First-principles data

rock-salt titanium(III) nitride (space group Fm-3m), Nb_{Ti} by DFT-r2SCAN (remark: not checked against measurements) → principal value of the isotropic elastic dipole tensor, P (positive = expansive) 5.1 eV
3C-metallic silver, Vac_{Ag}, at the lowest point of the migration energy curve by DFT-PBEsol (remark: this method missed its lab check) → principal value of the isotropic elastic dipole tensor, P (positive = expansive) -3.9 eV
Rh (space group Fm-3m), Ni on Rh's site by RPBE (remark: the same calculation in PBEsol missed its lab check) → principal value of the isotropic elastic dipole tensor, P (positive = expansive) -3.7 eV
MgO (space group Fm-3m), Cr on Mg's site, in its lowest form at each charge by DFT-r2SCAN (remark: the supercell may bias an open shell's anisotropy; not checked against measurements) → triply degenerate eigenvalue of the elastic dipole tensor (q = +1, EF = Ev, > 0 for dilatation of the crystal) -0.8 eV
Cu (space group Fm-3m), Sc on Cu's site by DFT-PBEsol (remark: this method missed its lab check) → principal value of the isotropic elastic dipole tensor, P (positive = expansive) 9.2 eV
diamond cubic elemental silicon (space group Fd-3m), Ta_{i}, at the lowest point of the migration energy curve by DFT-HSE06 (remark: the same calculation in r2SCAN missed its lab check) → triply degenerate eigenvalue of the elastic dipole tensor (q = +1, EF = Ev, > 0 for dilatation of the crystal) 5.4 eV
zinc-blende SiGe (space group F-43m), He_{i}, chemically ordered alloy, most stable configuration on the diffusion path by DFT-PBEsol (remark: a rival form or path lies close; not checked against measurements) → isotropic elastic dipole in charge state 0 (positive for lattice expansion) 2.1 eV
B1 zirconium(III) nitride, F_{i}, at the lowest point of the migration energy curve by DFT-PBEsol (remark: not checked against measurements) → principal value of the isotropic elastic dipole tensor, P (positive = expansive) 18.1 eV